Calculated properties

KBe2PuCl8 (R-3) by r²SCAN+rVV10 shifted to the HSE06 gap → direct absorption edge (α = 1 μm⁻¹) 4.87 eV, calculated absorption onset relative to the band gap 1.26 eV, direct absorption edge (α = 10 μm⁻¹) 6.14 eV, α_direct at λ = 589 nm 0.00 per μm, ideal PCE at 0.5 μm absorber thickness (direct transitions only) 0.2 %
Ba2Fe2Ti4O13 (C2/m) by r²SCAN+U shifted to the HSE06 gap → direct absorption edge (α = 1 μm⁻¹) 3.88 eV, calculated absorption onset relative to the band gap 0.05 eV, direct absorption edge (α = 10 μm⁻¹) 4.11 eV, α_direct at λ = 589 nm 0.00 per μm, ideal PCE at 0.5 μm absorber thickness (direct transitions only) 0.1 %
TlYIn2O6 (R3) by r²SCAN shifted to the HSE06 gap → direct absorption edge (α = 1 μm⁻¹) 2.93 eV, calculated absorption onset relative to the band gap 0.34 eV, direct absorption edge (α = 10 μm⁻¹) 3.62 eV, α_direct at λ = 589 nm 0.00 per μm, ideal PCE at 0.5 μm absorber thickness (direct transitions only) 4.9 %
CaCuO2 (P21/c) by r²SCAN shifted to the HSE06 gap → direct absorption edge (α = 1 μm⁻¹) 3.48 eV, calculated absorption onset relative to the band gap 0.08 eV, direct absorption edge (α = 10 μm⁻¹) 3.53 eV, α_direct at λ = 589 nm 0.00 per μm, ideal PCE at 0.5 μm absorber thickness (direct transitions only) 1.4 %
Sr5CaAl2O8F2 (Fmm2) by r²SCAN shifted to the HSE06 gap → direct absorption edge (α = 1 μm⁻¹) 6.45 eV, calculated absorption onset relative to the band gap 0.45 eV, direct absorption edge (α = 10 μm⁻¹) 7.17 eV, α_direct at λ = 589 nm 0.00 per μm, ideal PCE at 0.5 μm absorber thickness (direct transitions only) 0.0 %
C8H14CdCl2N6O2 (P-1) by r²SCAN+rVV10 shifted to the HSE06 gap → direct absorption edge (α = 1 μm⁻¹) 5.54 eV, calculated absorption onset relative to the band gap 0.18 eV, direct absorption edge (α = 10 μm⁻¹) 5.65 eV, α_direct at λ = 589 nm 0.00 per μm, ideal PCE at 0.5 μm absorber thickness (direct transitions only) 0.0 %
RbK5Cl6 (C2/m) by r²SCAN+rVV10 shifted to the HSE06 gap → direct absorption edge (α = 1 μm⁻¹) 6.55 eV, calculated absorption onset relative to the band gap 0.01 eV, direct absorption edge (α = 10 μm⁻¹) 7.28 eV, α_direct at λ = 589 nm 0.00 per μm, ideal PCE at 0.5 μm absorber thickness (direct transitions only) 0.0 %
K2Cu(CO3)2 (Fdd2) by r²SCAN shifted to the HSE06 gap → direct absorption edge (α = 1 μm⁻¹) 4.06 eV, calculated absorption onset relative to the band gap 0.17 eV, direct absorption edge (α = 10 μm⁻¹) 4.09 eV, α_direct at λ = 589 nm 0.00 per μm, ideal PCE at 0.5 μm absorber thickness (direct transitions only) 0.0 %
sodium yttrium borohydride (C222_1) by r²SCAN shifted to the HSE06 gap → direct absorption edge (α = 1 μm⁻¹) 7.37 eV, calculated absorption onset relative to the band gap 0.14 eV, direct absorption edge (α = 10 μm⁻¹) 7.55 eV, α_direct at λ = 589 nm 0.00 per μm, ideal PCE at 0.5 μm absorber thickness (direct transitions only) 0.0 %
CsTl2LaF6 (R3) by r²SCAN shifted to the HSE06 gap → direct absorption edge (α = 1 μm⁻¹) 5.82 eV, calculated absorption onset relative to the band gap 0.35 eV, direct absorption edge (α = 10 μm⁻¹) 5.93 eV, α_direct at λ = 589 nm 0.00 per μm, ideal PCE at 0.5 μm absorber thickness (direct transitions only) 0.0 %
cadmium arsenate (P2_1/c) by r²SCAN shifted to the HSE06 gap → direct absorption edge (α = 1 μm⁻¹) 4.10 eV, calculated absorption onset relative to the band gap 0.59 eV, direct absorption edge (α = 10 μm⁻¹) 4.99 eV, α_direct at λ = 589 nm 0.00 per μm, ideal PCE at 0.5 μm absorber thickness (direct transitions only) 0.1 %
KPuO2(AsO4) (P-1) by r²SCAN shifted to the HSE06 gap → direct absorption edge (α = 1 μm⁻¹) 3.49 eV, calculated absorption onset relative to the band gap 0.10 eV, direct absorption edge (α = 10 μm⁻¹) 4.25 eV, α_direct at λ = 589 nm 0.00 per μm, ideal PCE at 0.5 μm absorber thickness (direct transitions only) 1.0 %